cubic Y₂O₃, diffusion of interstitial lanthanum, path: the lowest for long-range travel, charge +3 | PBEsol (remark: not checked against measurements) | lowest eigenvalue of the saddle-point elastic dipole tensor relative to the orientation-averaged ground state (positive for lattice expansion) -0.2 eV | ΔP2 (ΔP1 ≤ ΔP2 ≤ ΔP3), principal values of the saddle-point elastic dipole minus the orientation-averaged ground-state dipole, positive = expansive 7.8 eV | largest eigenvalue of ΔPij = Pij(saddle) − ⟨Pij(ground state)⟩ averaged over orientations (positive for lattice expansion) 11.1 eV
zinc-blende BAs, diffusion of interstitial zirconium, path: the lowest for long-range travel, charge 0 | DD-r²SCAN (remark: not checked against measurements) | lowest eigenvalue of the saddle-point elastic dipole tensor relative to the orientation-averaged ground state (positive for lattice expansion) -3.1 eV | ΔP2 (ΔP1 ≤ ΔP2 ≤ ΔP3), principal values of the saddle-point elastic dipole minus the orientation-averaged ground-state dipole, positive = expansive 4.4 eV | largest eigenvalue of ΔPij = Pij(saddle) − ⟨Pij(ground state)⟩ averaged over orientations (positive for lattice expansion) 21.5 eV